Crystal; Space group; Case; Functional; Remark; γ_surf [J m⁻²]
La5Ni2Al3 intermetallic; Cmcm; (001)-oriented surface, without spin polarization; r2SCAN; -; 1.01
P2Te3O11; P21/c; (100)-oriented surface; r2SCAN; -; 0.46
ordered Ba1.5Sr0.5MgTeO6; R3m; (0001)-oriented surface; r2SCAN; may be polar; 1.94
CaAl2S4 (calcium thioaluminate); Fddd; (112)-oriented surface; r2SCAN; -; 0.53
Sc4ZnAl3 intermetallic; R-3m; (01-12)-oriented surface; r2SCAN; -; 1.57
Pd5Si; C2/m; (20-1) surface; r2SCAN; -; 1.57
BaAg2Te2 (barium silver telluride); Pnma; (210)-oriented surface; r2SCAN; -; 0.41
TlBa2FeO5 (thallium barium iron oxide); Cmc21; (130)-oriented surface; r2SCAN+U; -; 0.82
CsSmMnSe3 (cesium samarium manganese selenide); Cmcm; (130)-oriented surface; r2SCAN+rVV10; -; 0.46
Sc2Cu5Ga3 intermetallic; R-3m; (0001)-oriented surface; r2SCAN; -; 1.24
Hg2ZnSe2S; Cmc21; (100) surface; r2SCAN+rVV10; -; 0.30
Zr2Ta2C3; R-3m; (10-17) surface; r2SCAN; -; 2.02
Li3Ba2NbN4 (lithium barium niobium nitride); C2/c; (10-1)-oriented surface; r2SCAN; -; 0.63
Hg4BeSe5 (mercury beryllium selenide); I-4; (132)-oriented surface; r2SCAN; -; 0.23
Ti4Fe intermetallic; I4/m; (210)-oriented surface; r2SCAN; -; 2.00
ZnInAlTe4 (zinc indium aluminum telluride); I-4; (100)-oriented surface; r2SCAN; -; 0.41